DFT results

DFT-r2SCAN predicts that a single C atom inserted into amorphous Ta$_4$N$_5$ (in one cell, at the most stable site, with nearby atoms Ta 1.98, Ta 2.03, Ta 2.24, Ta 2.28, Ta 2.33 Å away) (remark: a learned potential made the glass) has a lowest of the three normal-mode frequencies of carbon in a rigid host of 415 cm^-1, a ν$_2$ of C (fixed host, ν$_1$ ≤ ν$_2$ ≤ ν$_3$) of 639 cm^-1 and a C vib. freq. (highest of 3, fixed host) of 920 cm^-1. rev-vdW-DF2 predicts that a subsurface C interstitial at the Ir(211) stepped surface (1.4 C atoms/nm², lowest-energy site within 2.15 Å below the surface) has a lowest of the three C normal-mode frequencies in a rigid host of 321 cm^-1, a ν$_{mid}$(C) (middle of 3 modes, fixed host) of 418 cm^-1 and a frozen-host frequency of the hardest of the three vibrational modes of the carbon atom of 908 cm^-1. rev-vdW-DF2 gives the transition state of carbon in-diffusion at the (0001) surface of ruthenium (C at 1.7 at./nm², between its strongest binding sites 0 to 2.15 Å and 2.15 to 4.3 Å under the surface) a smaller of the two carbon normal-mode frequencies transverse to the reaction path with the host immobilized of 886 cm^-1 and a frequency ν of the stiffer of the two C vibrations perpendicular to the diffusion path, host held fixed of 887 cm^-1. rev-vdW-DF2 gives the transition state of carbon in-diffusion at the silicon-terminated NiSi$_2$(111) surface (C at 2.0 at./nm², between its strongest binding sites 0 to 2.58 Å and 2.58 to 5.16 Å under the surface) a smaller of the two carbon normal-mode frequencies transverse to the reaction path with the host immobilized of 388 cm^-1 and a frequency ν of the stiffer of the two C vibrations perpendicular to the diffusion path, host held fixed of 678 cm^-1. rev-vdW-DF2 predicts that the saddle point for C migration into the Al/Ni-terminated (110) surface of NiAl (C areal density 1.4 nm⁻², path endpoints: lowest-energy sites on the surface and up to 2.15 Å below it) has a smaller of the two carbon normal-mode frequencies transverse to the reaction path with the host immobilized of 632 cm^-1 and a frequency ν of the stiffer of the two C vibrations perpendicular to the diffusion path, host held fixed of 646 cm^-1. rev-vdW-DF2 gives Rh(110) with subsurface interstitial C (1.6 C atoms/nm², lowest-energy site within 2.15 Å below the surface) a lowest of the three C normal-mode frequencies in a rigid host of 525 cm^-1, a ν$_{mid}$(C) (middle of 3 modes, fixed host) of 535 cm^-1 and a frozen-host frequency of the hardest of the three vibrational modes of the carbon atom of 574 cm^-1.